{"formula": "C3O2Zr6", "sg": "C2/m", "case": "(110) surface, slab thickness = 4.7 Å", "xc": "DFT (LDA)", "work function Φ [eV]": 2.72}
{"formula": "Al4CoRu3", "sg": "I4/mmm", "case": "(100) surface, slab thickness = 6.2 Å", "xc": "DFT-HSE06", "work function Φ [eV]": 4.86}
{"formula": "NdFe2Si2", "sg": "I4/mmm", "case": "(101) surface, 3.7 Å film", "xc": "DFT-PBEsol", "work function Φ [eV]": 4.89}
{"formula": "IrIn2", "sg": "I4/mcm", "case": "(101) surface, 6.4 Å film", "xc": "DFT-PBEsol", "work function Φ [eV]": 4.52}
{"formula": "Co3Ag", "sg": "P-6m2", "case": "(11-20) surface, 7.7 Å film", "xc": "DFT-r2SCAN", "work function Φ [eV]": 4.35}
{"formula": "In2La6Sb", "case": "(10-10) thin film, about 8 Å thick, orientation given in the ordered crystal's axes, with aluminum in place of the outermost indium", "xc": "AM05", "work function Φ [eV]": 2.24}
{"formula": "SV", "sg": "P-6m2", "case": "(11-20) surface, slab thickness = 10.9 Å", "xc": "DFT-r2SCAN", "remark": "doubtful", "work function Φ [eV]": 3.92}
{"formula": "F6PdRb", "case": "(11-20) thin film, thickness: approx. 8 Å, indexing: ordered cell", "xc": "WC", "remark": "doubtful", "work function Φ [eV]": 8.69}
{"formula": "AuBaSn", "case": "(100) thin film, thickness: approx. 10 Å, indexing: ordered cell", "xc": "DFT-HSE06", "remark": "doubtful: this k-mesh is coarse for a metal", "work function Φ [eV]": 3.03}
{"formula": "Mn3B4", "sg": "Immm", "case": "(100) surface, 7.3 Å film", "xc": "DFT-r2SCAN", "remark": "doubtful", "work function Φ [eV]": 4.54}
{"formula": "As2Hf6V", "sg": "P-62m", "case": "(10-10) surface, slab thickness = 12.7 Å", "xc": "r2SCAN+SOC", "work function Φ [eV]": 3.69}
{"formula": "Hf2CSb", "sg": "R-3m", "case": "(11-20) surface, 8.5 Å film", "xc": "DFT-r2SCAN", "work function Φ [eV]": 4.14}
{"formula": "fluorite-type PtSn2", "sg": "Fm-3m", "case": "(110) surface, slab thickness = 4.6 Å", "xc": "DFT-PBEsol", "remark": "doubtful", "work function Φ [eV]": 4.46}
{"formula": "MgHf2Ir3", "sg": "P4/mmm", "case": "(110) surface, 6.7 Å film", "xc": "DFT-HSE06", "work function Φ [eV]": 4.47}
{"formula": "Pd8Rh", "sg": "I4/mmm", "case": "(110) surface, slab thickness = 17.4 Å", "xc": "vdW-DF2", "work function Φ [eV]": 5.50}
{"formula": "CrTiV2", "sg": "P4/mmm", "case": "(110) surface, slab thickness = 4.1 Å", "xc": "DFT-PBEsol", "work function Φ [eV]": 4.52}
{"formula": "Ta2S", "case": "sheet", "xc": "DFT-PBEsol", "work function Φ [eV]": 3.93}
{"formula": "SbSr2", "sg": "I4/mmm", "case": "(100) surface, slab thickness = 7.4 Å", "xc": "EV93", "work function Φ [eV]": 2.39}
{"formula": "CeSb", "sg": "Fm-3m", "case": "(110) surface, 6.6 Å film", "xc": "DFT-PBEsol", "work function Φ [eV]": 3.26}
{"formula": "RhRu4Sc5", "sg": "P4/mmm", "case": "(101) surface, slab thickness = 9.3 Å", "xc": "HISS", "work function Φ [eV]": 3.52}
{"formula": "Hf2Nb3TiC6", "sg": "C2/m", "case": "(100) surface, 9.5 Å film", "xc": "DFT-HSE06", "work function Φ [eV]": 3.55}
{"formula": "Nb2Rh3Zn", "sg": "P4/mmm", "case": "(110) surface, slab thickness = 4.1 Å", "xc": "DFT-r2SCAN", "work function Φ [eV]": 4.26}
{"formula": "IrNiSn4", "sg": "P4/mmm", "case": "(101) surface, slab thickness = 10.9 Å", "xc": "BEEF-vdW", "work function Φ [eV]": 4.44}
{"formula": "UBN", "sg": "Cmcm", "case": "(100) surface, 5.3 Å film", "xc": "optPBE-vdW", "work function Φ [eV]": 3.61}